Calculated properties

| formula | symmetry | case | theory | result |
|---|---|---|---|---|
| PbSnF4 | C2221 | +1% biaxial strain in the (010) plane | r2SCAN | longest distance from Sn to its first shell of neighbours 2.291 Å; strain normal to the (010) plane -0.157 % |
| Cu$_2$NiSn | #38 | (001) in-plane biaxial strain of -1% | PBEsol | longest distance from Sn to its first shell of neighbours 2.714 Å; strain normal to the (001) plane 1.167 % |
| Pb$_2$SnS$_2$Te | #71 | (001) in-plane biaxial strain of -4.5% | PBEsol | longest distance from Sn to its first shell of neighbours 2.888 Å; strain normal to the (001) plane 4.064 % |
| SnSSe | #11 | (100) in-plane biaxial strain of -0.8% | PBE+D3(BJ) | longest distance from Sn to its first shell of neighbours 2.711 Å; strain normal to the (100) plane 0.738 % |
| HfSnS$_4$ | #74 | (010) in-plane biaxial strain of -2.25% | PBE | longest distance from Sn to its first shell of neighbours 2.629 Å; strain normal to the (010) plane 1.279 % |
| orthorhombic Ag$_3$Sn | - | (010) in-plane biaxial strain of +3% | PBEsol | longest distance from Sn to its first shell of neighbours 3.043 Å; strain normal to the (010) plane -2.509 % |
| Pt$_3$Zn$_3$Sn$_2$ | #6 | +1.6% axial strain in the [010] direction | PBE | longest distance from Sn to its first shell of neighbours 3.072 Å; mean transverse strain -0.750 % |
| ordered Sn$_{0.125}$Si$_{0.875}$ | #6 | (001) in-plane biaxial strain of -1.5% | PBE | longest distance from Sn to its first shell of neighbours 2.580 Å; strain normal to the (001) plane 1.119 % |
| Sn7ZnO8 | Cm | +1% uniaxial strain along [100] | rev-vdW-DF2 | longest distance from Sn to its first shell of neighbours 2.396 Å; mean transverse strain -0.243 % |
| Zn$_2$PbSn | #6 | (001) in-plane biaxial strain of -2% | PBE | longest distance from Sn to its first shell of neighbours 3.154 Å; strain normal to the (001) plane 2.049 % |
| Na9Sn4 | Cmcm | - | PBE | longest distance from Sn to its first shell of neighbours 3.359 Å |
| ZnSnCTe | #24 | (001) in-plane biaxial strain of +2% | PBE | longest distance from Sn to its first shell of neighbours 2.249 Å; strain normal to the (001) plane -1.651 % |
| ε-Cu$_3$Sn | #59 | (001) in-plane biaxial strain of +1.2% | PBEsol | longest distance from Sn to its first shell of neighbours 2.760 Å; strain normal to the (001) plane -1.576 % |
| SnSi$_3$C$_2$Ge$_2$ | #6 | (010) in-plane biaxial strain of -0.8% | r2SCAN | longest distance from Sn to its first shell of neighbours 2.232 Å; strain normal to the (010) plane 0.361 % |
| ordered Sn$_{1.5}$Ge$_{1.5}$N$_4$ | #6 | (001) in-plane biaxial strain of +1% | PBEsol | longest distance from Sn to its first shell of neighbours 2.081 Å; strain normal to the (001) plane -0.777 % |
| orthorhombic tin(II) selenide | #62 | (100) in-plane biaxial strain of -2.4% | rev-vdW-DF2 | longest distance from Sn to its first shell of neighbours 2.814 Å; strain normal to the (100) plane 1.084 % |
| SnGeSb4Te8 | Cm | +1% uniaxial strain along [001] | PBE | longest distance from Sn to its first shell of neighbours 3.511 Å; mean transverse strain -0.133 % |
| ordered Sn$_{0.25}$Si$_{0.75}$O$_2$ | #5 | (001) in-plane biaxial strain of -1.2% | PBEsol | longest distance from Sn to its first shell of neighbours 1.950 Å; strain normal to the (001) plane 0.005 % |
| Cu2SnS3 | Cc | -2.4% uniaxial strain along [010] | LDA | longest distance from Sn to its first shell of neighbours 2.496 Å; mean transverse strain 0.808 % |
| SnGe3Se4 | C2/m | +0.5% biaxial strain in the (001) plane | r2SCAN | longest distance from Sn to its first shell of neighbours 2.957 Å; strain normal to the (001) plane -0.279 % |
| SnGe$_2$STe$_2$ | #8 | +1% axial strain in the [010] direction | PBE | longest distance from Sn to its first shell of neighbours 3.365 Å; mean transverse strain -0.325 % |
| ordered Sn$_{0.5}$Si$_{0.5}$O$_2$ | #3 | at 4.5 GPa | PBEsol | longest distance from Sn to its first shell of neighbours 2.231 Å; change in volume -11.23 % |
| SnSi11 | Cm | -1.5% biaxial strain in the (001) plane | PBEsol | longest distance from Sn to its first shell of neighbours 2.529 Å; strain normal to the (001) plane 1.149 % |
| Sn2Ge2STe3 | Cm | -2% biaxial strain in the (010) plane | PBE | longest distance from Sn to its first shell of neighbours 3.305 Å; strain normal to the (010) plane 1.027 % |
| ordered Sn$_{0.2}$Si$_{0.8}$C | #44 | (001) in-plane biaxial strain of +0.5% | PBEsol | longest distance from Sn to its first shell of neighbours 2.156 Å; strain normal to the (001) plane -0.379 % |
| copper cobalt tin selenide (Cu$_2$CoSnSe$_4$) | #42 | at 4.5 GPa | PBEsol | longest distance from Sn to its first shell of neighbours 2.593 Å; change in volume -5.583 % |
| ordered Sn$_{0.5}$Ge$_{0.5}$F$_4$ | #12 | +2% axial strain in the [010] direction | PBE+D3(BJ) | longest distance from Sn to its first shell of neighbours 2.084 Å; mean transverse strain -0.116 % |
| CuSn4 | Ccce | +1.5% biaxial strain in the (010) plane | PBE | longest distance from Sn to its first shell of neighbours 3.398 Å; strain normal to the (010) plane -1.480 % |
| PdNiSn$_2$ | #26 | +1.5% axial strain in the [010] direction | PBEsol | longest distance from Sn to its first shell of neighbours 2.898 Å; mean transverse strain -0.504 % |
| ordered Sn$_{0.5}$Ge$_{0.5}$ | #24 | (001) in-plane biaxial strain of -1.6% | PBEsol | longest distance from Sn to its first shell of neighbours 2.772 Å; strain normal to the (001) plane 1.483 % |
| ordered Si$_{0.5}$Sn$_{0.5}$ | #69 | - | PBEsol | longest distance from Sn to its first shell of neighbours 2.761 Å |
| SnGe$_5$ | #12 | (001) in-plane biaxial strain of -0.5% | PBE | longest distance from Sn to its first shell of neighbours 2.678 Å; strain normal to the (001) plane 0.378 % |